First-principles data

Ge dangling bond backed by two Si and one Ge near the interface of SiO2 on relaxed Si0.5Ge0.5(001), 0.9 Å into the Si0.5Ge0.5 from interface 1, total charge 0, reaction: Ge-H → H in one of that atom's back bonds; HSE06 + transition-state theory with a kT/h prefactor (remark: one path at one site in one model; this method missed its lab check); log10 of the zero-point-corrected forward rate per second (at 125 °C): -7.3; log10 of the zero-point-corrected forward rate per second (at 400 °C): 1.2
SiHI2 adsorbed on Si-terminated NbSi2(10-12) precovered with 7.8 CH3 per nm², 1.53 nm² cell; rev-vdW-DF2 (remark: the surface itself rearranges; the layer rearranges into a higher form than its reference, and a lower one may exist; an adsorbate has partly split; may include a further rebuilding of the surface); shortest bond from adsorbate I to surface Nb: 2.98 Å; shortest bond from adsorbate Si to surface Si: 2.41 Å; shortest bond from adsorbate Si to surface Nb: 2.61 Å; shortest bond from adsorbate H to surface Nb: 1.88 Å; longest I-Si bond length within the adsorbate: 2.98 Å; Si-H bond length within the adsorbate: 1.78 Å
Si, Bi substitutional adjacent to a C substitutional, lowest-energy configuration for each charge state; hybrid DFT (HSE06) (remark: a charge isn't stable at this strain); transition level above the valence band top at +2% biaxial strain in the (001) plane in the most favourable orientation (0/-1): 0.817 eV
short-circuited TiN(111)/ZrO2(001)/TiN(111) capacitor with a polar Pca2_1 film and Ti-terminated electrodes, 8 cation planes thick, rock-salt TiN strained to fit the film, abrupt single-domain model, polarization counted from cubic fluorite, with 1/2 O added for each outermost cation at its top interface, polarized away from the top interface; r2SCAN+rVV10 (remark: not checked against measurements; includes any change in the interface's reconstruction); energy change from the stoichiometric interface (relative to O2 at 0 K, uncorrected): -5.72 eV per O added
reaction Ti(CH3NCH2)(N(CH3)2)2(Cp)* → Ti(N(CH3)2)2(Cp)* + CH3NCH2* on Si/Ti-terminated C54-TiSi2(131) (axes a < b < c); harmonic transition-state theory on rev-vdW-DF2 (remark: this method missed its lab check on barriers; a bond is so stretched that an adsorbate may be little more than its pieces; the barrier may be too low, as DFT didn't follow the whole path; an earlier saddle may be higher); log10 of the forward rate constant in s⁻¹ (200 °C): 9.2; log10 of the forward rate constant in s⁻¹ (300 °C): 9.7; log10 of the forward rate constant in s⁻¹ (400 °C): 10.1
wurtzite GaN [P63mc], Cd on Ga's site next to S on N's site, charge 0, atom: S with 3 Ga at 2.22 to 2.23 Å and 1 Cd at 2.42 Å, part of the defect; DFT (r2SCAN); Bader charge of S (ground state): -1.01 e
CHCHCHC adsorbed on Mo/Si-terminated tetragonal MoSi2(110); rev-vdW-DF2 (remark: this method missed its lab check); formation energy (against CH4(g) and H2(g)): 3.82 eV
a-InGaZnO4 slab with a surface OH concentration of 6.9 per nm², reaction O-H* + HfCp(NMe2)3 → O-Hf(C5H5)(NMe2)2* + HNMe2 (first ligand exchange), 1.16 nm² supercell; HSE06-D3(BJ)//r2SCAN+rVV10 (remark: one patch of a glass that a learned potential made); calculated gap of the thin slab with its surface states (before the step): 3.00 eV; highest occupied level of the slab (before the step, relative to vacuum): -6.69 eV; lowest unoccupied level of the slab (before the step, relative to vacuum): -3.68 eV; calculated gap of the thin slab with its surface states (at the transition state): 1.56 eV; calculated gap of the thin slab with its surface states (after the step, with any gaseous product gone): 2.20 eV; highest occupied level of the slab (after the step, with any gaseous product gone, relative to vacuum): -5.56 eV
HfZrO4 [Pc, monoclinic], Sc replacing Hf adjacent to a H interstitial defect, polar o-phase, (001) planes stacked Hf/Zr/Hf/Zr, q = -2; DFT (r2SCAN); Bader charge of O (one atom 1.7 Å from the defect's centre): -1.34 e; Bader charge of O (one atom 1.9 Å from the defect's centre): -1.31 e; Bader charge of O (one atom 2.2 Å from the defect's centre): -1.33 e; Bader charge of O (one atom 2.6 Å from the defect's centre): -1.31 e; Bader charge of Hf (one atom 2.6 Å from the defect's centre): 2.59 e; Bader charge of Zr (one atom 2.6 Å from the defect's centre): 2.58 e
(101)-oriented alpha-cristobalite SiO2 with a silanol number of 4.9 OH/nm2 (all single silanols), reaction O-SiH(NMe2)(OH)* + H2O → O-SiH(OH)2* + HNMe2 (co-reactant's ligand exchange; following O-H* + SiH(NMe2)3 → O-SiH(NMe2)2* + HNMe2 and then O-SiH(NMe2)2* + H2O → O-SiH(NMe2)(OH)* + HNMe2; the grafted Si is bonded to one O of the surface), 1.63 nm² supercell; HSE06-D3(BJ)//r2SCAN+rVV10 with a ωB97M-V cluster correction (remark: r2SCAN+rVV10 missed its lab check on barriers; a higher saddle may lie on the way; the path ends above the lowest product, and the step's own rise may be far lower); overall barrier (largest rise from any state to a later one, desorption included): 0.85 eV
dissociation of adsorbed HCOOH into adsorbed COOH and H on Cl-precovered Rh(211) (5.6 Cl atoms per nm²), surface cell area 1.07 nm²; harmonic transition-state theory on rev-vdW-DF2 (remark: this method missed its lab check on clean surfaces' barriers; the layer rearranges into a higher form than its reference, and a lower one may exist; the barrier may be too high, as the path starts above the reactants' lowest state); log10 of the backward rate constant in s⁻¹ (300 °C, per site at unit coverages): 6.3
amorphous multicomponent oxide with In, Ga and Zn cations in a mole ratio of 5:1:6, Zn atom (bonded to 3 O; to 4 O without the defect; 2.68 Å from the defect) at an O vacancy (charge 0; the missing O was bonded to 1 In and 3 Zn; nearest metals In at 1.8 Å, Zn at 1.9 Å, Zn at 2.1 Å, Zn at 2.7 Å and Zn at 3.7 Å); DFT (r2SCAN) (remark: not checked against measurements; a learned potential made the glass; with the core hole its sign may differ); initial-state Zn 1s binding-energy shift (relative to its element's mean in the defect-free film): 0.85 eV; initial-state Zn 1s binding-energy shift (relative to the same atom without the defect): 0.73 eV
adsorbate-free β-Si3N4(10-10), O atom (bonded to 2 H, and to Si of the surface) of intact adsorbed H2O, 0.76 nm⁻² coverage; HSE06 ΔSCF on r2SCAN+rVV10 geometries (remark: its lab check passed, but had no case like this; less sure, as electrons probably drifted into a level that the hole pulls down); core-level O 1s binding energy (from the vacuum level of the adsorbate-free surface, calibrated to one measured line): 543.06 eV
MoP [P-6m2], Os migration by the vacancy mechanism, on P's site, paired with a vacancy of P; PBEsol on r2SCAN geometries (remark: the same calculation in r2SCAN missed its lab check; an upper bound); activation energy of diffusion at a fixed vacancy concentration: 1.23 eV
CoSi2 [Fm-3m, cubic], F bound to the Si vacancy, vacancy creation plus F insertion beside 1 Si and 2 Co, HF dissociating to supply F and give off H2, removed Si at the pure element's chemical potential; r2SCAN+rVV10 on rescaled r2SCAN geometries (remark: not checked against measurements); solution energy (without zero-point energy): 3.32 eV; solution energy (with zero-point energy from r2SCAN): 3.27 eV
Rh atom inserted into amorphous Ta3N5, q = -1, E_F = E_g/2 above the VBM, average of the lowest-energy sites of all cells; DD-PBE0 on r2SCAN geometries (remark: not checked against measurements; a learned potential made the glass; charge or spin leaves the guest in some cells); solution energy (against a free Rh atom): -4.40 eV
In–N bond cleavage in In(OH)F(H2O)-NHIn(OH)2(H2O) (a cluster model of InN) by OH⁻ in aqueous solution, 3 additional explicit water molecules, 1 M etchant, hydrolysis; r2SCAN-D4/SMD//B3LYP-D4 (remark: this method missed its lab check; the metal has fewer neighbors than in many solids, so may react far more easily than its film; the metal may hold too few waters; ωB97M-V's barriers on metals are below measured ones; forms with a further bridge, which can be much lower, were left out); Gibbs energy barrier at 25 °C (largest rise from the reactants or any minimum reached first): 65.4 kJ/mol; log10 of the Eyring rate per bond in s⁻¹ (25 °C, 1 mol/L of etchant): 1.3
MgF2 [P42/mnm], rutile-type structure, in tension along [110], other stresses relaxed; RPBE; true tensile stress (at 1% tensile strain): 1.47 GPa; true tensile stress (at 2.5% tensile strain): 3.46 GPa; true tensile stress (at 5% tensile strain): 6.13 GPa; true tensile stress (at 7.5% tensile strain): 7.99 GPa
C [Fd-3m], N on C's site next to interstitial H, charge +1, C3v symmetry, atom: the defect's N, with 1 H and 3 C as neighbours; DFT (r2SCAN); single-atom (Einstein) wavenumber (stiffest axis, with all other atoms held): 1007 cm-1; single-atom (Einstein) wavenumber (middle axis, with all other atoms held): 897 cm-1; single-atom (Einstein) wavenumber (softest axis, with all other atoms held): 879 cm-1
NiSi2 [Fm-3m, cubic], Os interstitial defect; RPBE on r2SCAN geometries (remark: not checked against measurements; it pushes an atom of Ni off its site); solution energy (against bulk Os): 0.64 eV
ZnSe (F-43m) with P on 6.25% of the Se sites (1.4×10²¹ cm⁻³), periodic array of neutral dopants, at the undoped r2SCAN lattice, no spin-orbit coupling; LAK on r2SCAN geometries (remark: not checked against measurements); spectral weight kept by the unfolded band (at the Fermi surface): 69 %; share of the band on P (at the Fermi surface): 16 %; share of the band on the replaced atom before doping (at the Fermi surface): 4.8 %
OH-terminated a-Al2O3, reconstructed, with 5.4 F/nm² substituted for OH, recoil ejection of AlF from the surface, AlF incl. shared ligands, outward surface-normal kick, 3 Al-O, 1 F-Al surface bonds, Al 2.24 Å below the top atom, 1.11 nm² cell, 0 K; r2SCAN molecular dynamics (remark: not checked against measurements; a learned potential made the glass); outward kinetic energy left to the AlFO once it has escaped (estimated after a recoil of 21.57 eV): 0.28 eV
amorphous multicomponent oxide with In, Ga and Zn cations in a mole ratio of 10:1:1, O atom (neighbours In at 2.04 Å (which has 6 O), In at 2.12 Å (6 O), In at 2.13 Å (6 O); 3.47 Å from the defect) at an O vacancy holding one H (charge +1; as H on metal; the missing O was bonded to 4 In; nearest metals In at 2.0 Å, In at 2.5 Å, In at 2.6 Å, In at 3.4 Å and In at 4.2 Å); HSE06 on r2SCAN geometries (remark: such values missed their lab check; a learned potential made the glass); quadrupole coupling C_Q of ¹⁷O: 6.19 MHz; field-gradient asymmetry η: 0.35
bilayer of boron phosphide on WSSe (Se-W-S from the bottom) in AbA Cb stacking, stacking notation starts at the bottom, capitals mark anions, common in-plane lattice imposed on the layers; rev-vdW-DF2 (remark: not checked against measurements); valence band maximum relative to the vacuum above: -5.362 eV; conduction band minimum relative to the vacuum above: -4.430 eV